{"compound": "Na2CrF4(010) surface", "space_group": "P21/c, no. 14", "system": "t_film = 9.4 Å", "method": "SCAN+rVV10", "ionization potential [eV]": 3.0}
{"compound": "Bi2InS4Cl(010) surface", "space_group": "C2/m, no. 12", "system": "t_film = 9.7 Å", "method": "r2SCAN+rVV10", "ionization potential [eV]": 6.0}
{"compound": "AlNbO4", "space_group": "P21212", "system": "(010) surface, 7.4 Å film", "method": "HSEsol", "ionization potential [eV]": 7.5}
{"compound": "MgCdSSe", "space_group": "Pmn21", "system": "(100) surface, 10.4 Å film", "method": "PBEsol", "ionization potential [eV]": 6.1}
{"compound": "rhombohedral InSe", "system": "freestanding sheet, 1 ML", "method": "r2SCAN+D4", "ionization potential [eV]": 6.2}
{"compound": "Rb2NaMnH6(11-20) surface", "space_group": "P-3m1, no. 164", "system": "t_film = 5.9 Å", "method": "HISS", "ionization potential [eV]": 4.1}
{"compound": "Be2H3BO5", "space_group": "P1", "system": "sheet, 1 layer", "method": "r2SCAN+D3(BJ)", "remark": "doubtful", "ionization potential [eV]": 4.6}
{"compound": "SrTaF7(010) surface", "space_group": "P21/m, no. 11", "system": "t_film = 7.2 Å", "method": "MS-PBEl", "ionization potential [eV]": 9.4}
{"compound": "SrCaO4(010) surface", "space_group": "C2/m, no. 12", "system": "t_film = 4.7 Å", "method": "r2SCAN+D4", "ionization potential [eV]": 3.9}
{"compound": "InGa2P3(100) surface", "space_group": "C2, no. 5", "system": "t_film = 5.9 Å", "method": "WC", "ionization potential [eV]": 5.2}
{"compound": "Pb2O3", "system": "(001) film, about 9 Å thick, with Si for the outermost Pb", "method": "r2SCAN", "ionization potential [eV]": 5.9}
{"compound": "half-Heusler TiIrAs(110) surface", "system": "t_film = 4.2 Å", "method": "r2SCAN", "ionization potential [eV]": 4.1}
{"compound": "InAlP2", "space_group": "I-42d", "system": "(110) surface, 6.0 Å film", "method": "HSE06", "ionization potential [eV]": 6.0}
{"compound": "MgVO3(110) surface", "space_group": "Cmcm, no. 63", "system": "t_film = 18.6 Å", "method": "N12-SX", "ionization potential [eV]": 5.4}
{"compound": "SrSeO4(001) surface", "space_group": "I41/a, no. 88", "system": "t_film = 12.1 Å", "method": "PBEsol", "ionization potential [eV]": 7.2}
{"compound": "Zr2N2O", "space_group": "C2/m", "system": "(100) surface, 15.6 Å film", "method": "HSE06", "ionization potential [eV]": 4.3}